r²SCAN gives Se substituting for As (site 2 of 2) in Nb4AsP3 (Pm) (1 in 4) a substitution energy of -0.3 eV.
SevenNet-0 (machine-learned potential) predicts that a zinc substitutional on cadmium (Zn<sub>Cd</sub>) in CdSnAsSb (#9) (1/8 substitution) has a substitution energy of -0.1 eV.
HSE06+D3(BJ) predicts that a silicon substitutional on arsenic (Si<sub>As</sub>) in Sb<sub>2</sub>AsS<sub>2</sub> (#12) (1/6 substitution) (remark: doubtful: it includes the strain energy of another functional's geometry) has a substitution energy of 1.1 eV.
PET-OMAD-S (machine-learned potential) predicts that a bismuth substitutional on sulfur (Bi<sub>S</sub>) (site 1 of 2) in Pb<sub>5</sub>S<sub>2</sub>SeTe<sub>2</sub> (#5) (1/6 substitution) has a substitution energy of 1.6 eV.
HSE gives a copper substitutional on gold (Cu<sub>Au</sub>) in Au<sub>3</sub>Ag<sub>7</sub>Zn (#143) (1/9 substitution) (remark: doubtful: it includes the strain energy of another functional's geometry) a substitution energy of 0.3 eV.
LDA gives a germanium substitutional on gallium (Ge<sub>Ga</sub>) in GaBP<sub>2</sub> (#26) (1/8 substitution) (remark: doubtful: it includes the strain energy of another functional's geometry) a substitution energy of 1.2 eV.
r²SCAN+rVV10 gives an antimony substitutional on silicon (Sb<sub>Si</sub>) (site 12 of 14) in ordered Ge<sub>0.125</sub>Si<sub>0.875</sub> (#160) (1/42 substitution) a substitution energy of 1.1 eV.
PET-OMat-S (machine-learned potential) gives Si substituting for Se in rock-salt SnSe (Fm-3m) (1 in 16) a substitution energy of 2.0 eV.
LDA predicts that a tellurium substitutional on arsenic (Te<sub>As</sub>) (site 1 of 3) in Al<sub>5</sub>NAs<sub>3</sub>Sb (#8) (1/18 substitution) (remark: doubtful: it includes the strain energy of another functional's geometry) has a substitution energy of 0.6 eV.
GGA-PBEsol predicts that a cadmium substitutional on indium (Cd<sub>In</sub>) in In<sub>2</sub>GaAlTe<sub>4</sub> (#121) (1/8 substitution) (remark: doubtful: the cell's symmetry or starting geometry may have kept it from a lower structure) has a substitution energy of 0.5 eV.
PET-MAD-S 1.6 (machine-learned potential) predicts that a gallium substitutional on platinum (Ga<sub>Pt</sub>) in Pt<sub>2</sub>B (#194) (1/16 substitution) has a substitution energy of -0.2 eV.
SevenNet-l3i5 (machine-learned potential) gives an indium substitutional on silicon (In<sub>Si</sub>) (9-fold site) in ScRh<sub>3</sub>Si<sub>7</sub> (#167) (1/28 substitution) a substitution energy of 0.8 eV.
r²SCAN gives an arsenic substitutional on aluminum (As<sub>Al</sub>) in double perovskite Sr<sub>2</sub>AlTaO<sub>6</sub> (#225) (1/4 substitution) a substitution energy of 7.8 eV.
PET-OMat-S+D3(BJ) (machine-learned potential) predicts that a bismuth substitutional on lithium (Bi<sub>Li</sub>) (site 2 of 2) in hexagonal LiO (1/16 substitution) has a substitution energy of 1.1 eV.
OFR2 gives an arsenic substitutional on germanium (As<sub>Ge</sub>) (site 1 of 2) in Y<sub>8</sub>AuGe<sub>5</sub> (#82) (1/10 substitution) (remark: doubtful: it includes the strain energy of another functional's geometry) a substitution energy of -1.2 eV.
r²SCAN+D3(BJ) gives a chlorine substitutional on selenium (Cl<sub>Se</sub>) in CaYSe<sub>2</sub> (#166) (1/14 substitution) a substitution energy of 1.1 eV.
AM05 predicts that a cadmium substitutional on gallium (Cd<sub>Ga</sub>) in Ir<sub>2</sub>ZnGa (#225) (1/8 substitution) (remark: doubtful: it includes the strain energy of another functional's geometry) has a substitution energy of 2.1 eV.
r²SCAN predicts that Ga substituting for Pb (site 1 of 4) in Pb7Se5Te2 (C2/m) (1 in 21) (remark: doubtful: this method may have relaxed the cell to another structure than the given one) has a substitution energy of 1.3 eV.
HSE gives Hg substituting for In in MgIn2Ga2 (P4/mbm) (1 in 12) (remark: doubtful: it includes the strain energy of another functional's geometry) a substitution energy of 0.1 eV.
GGA-PBEsol predicts that a mercury substitutional on zinc (Hg<sub>Zn</sub>) (4-fold site) in CrZnSF<sub>5</sub> (#1) (1/4 substitution) has a substitution energy of 2.0 eV.
HSE predicts that Y substituting for Sc in Sc2SbBi (P63/mmc) (1 in 16) (remark: doubtful: it includes the strain energy of another functional's geometry) has a substitution energy of -0.3 eV.
PET-OMat-S (machine-learned potential) gives a palladium substitutional on cobalt (Pd<sub>Co</sub>) (8-fold site) in MnCo<sub>3</sub>Ga<sub>4</sub> (#123) (1/12 substitution) a substitution energy of -0.2 eV.
GGA-PBEsol gives a molybdenum substitutional on silicon (Mo<sub>Si</sub>) in monoclinic Cu<sub>2</sub>SiS<sub>3</sub> (1/6 substitution) a substitution energy of 1.3 eV.
vdW-DF3-opt2 gives an indium substitutional on lead (In<sub>Pb</sub>) (next to 4 S and 2 Se) in PbSnSSe (#10) (1/8 substitution) (remark: doubtful: it includes the strain energy of another functional's geometry) a substitution energy of 0.4 eV.
rev-vdW-DF2 predicts that a chlorine substitutional on selenium (Cl<sub>Se</sub>) in ordered GaSe<sub>0.5</sub>S<sub>0.5</sub> (#160) (1/7 substitution) has a substitution energy of 0.8 eV.
BEEF-vdW predicts that an indium substitutional on gallium (In<sub>Ga</sub>) in LaPd<sub>2</sub>Ga (#166) (1/8 substitution) (remark: doubtful: it includes the strain energy of another functional's geometry) has a substitution energy of 0.3 eV.
GGA-PBEsol predicts that a rubidium substitutional on strontium (Rb<sub>Sr</sub>) in Sr<sub>2</sub>ZrTiO<sub>6</sub> (#12) (1/6 substitution) has a substitution energy of 4.8 eV.
r²SCAN predicts that a zinc substitutional on cobalt (Zn<sub>Co</sub>) in Mg<sub>2</sub>CrCo<sub>3</sub>S<sub>8</sub> (#166) (1/6 substitution) (remark: not the ground state) has a substitution energy of 0.6 eV.
PET-OMat-S (machine-learned potential) predicts that a zinc substitutional on aluminum (Zn<sub>Al</sub>) (site 3 of 3) in Ga<sub>2</sub>Al<sub>3</sub>BAs<sub>6</sub> (#8) (1/18 substitution) has a substitution energy of 0.6 eV.
r²SCAN+D3(BJ) gives an antimony substitutional on tin (Sb<sub>Sn</sub>) (site 4 of 6) in Sn<sub>6</sub>Ge<sub>5</sub>Si (#156) (1/24 substitution) a substitution energy of 0.2 eV.
SevenNet-0 (machine-learned potential) predicts that a manganese substitutional on boron (Mn<sub>B</sub>) in zinc blende BP (#216) (1/27 substitution) has a substitution energy of 1.9 eV.
GGA-PBEsol predicts that a titanium substitutional on aluminum (Ti<sub>Al</sub>) (site 2 of 3) in Al<sub>3</sub>B<sub>5</sub>P<sub>5</sub>As<sub>3</sub> (#156) (1/9 substitution) has a substitution energy of 0.4 eV.